Computed values

- Cu2GaAlS4 (I-4), (100) surface: r2SCAN+rVV10 surface formation energy 1.16 J/m²
- InI2Br (P1), (11-1) surface: r2SCAN+rVV10 surface formation energy 0.23 J/m²
- Ca3(BO3)2 (calcium orthoborate) (R-3c), (01-12) face: r²SCAN surface formation energy 0.85 J/m²
- (211) HgZnSn2Sb4 surface (I-4): r2SCAN+rVV10 surface formation energy 0.57 J/m²
- Sc16GaGe7Se32 (P-43m), (100) surface: GGA-PBEsol surface formation energy 0.40 J/m²
- (111) Y2Co2Si2C surface (C2/m): r²SCAN surface formation energy 1.58 J/m²
- (20-21) LaPd6As4 surface (P-6m2): r²SCAN surface formation energy 0.80 J/m²
- (112) Er3Rh7P4 surface (C2/m): r²SCAN surface formation energy 1.49 J/m²